At the HSE06 hybrid DFT level, AlPt13Pd2 in Amm2 (middle pair) shows a density of states within about 0.4 eV of the Fermi level of 0.930 states/eV per atom.
At the PBEsol+DMFT level, RhInF$_6$ in R$\bar{3}$ shows a largest lasting moment of a d shell in the paramagnet of 0.027 μB and a largest instantaneous moment of a d shell of 0.778 μB.